Calculated properties

Calculations on InY2 in P6_3/mmc with r²SCAN yield a mean absorption of a small sphere in water from 700 to 1350 nm of 5.6 μm² per μm³ and a mean absorption of a small sphere in water from 400 to 700 nm of 18.4 μm² per μm³.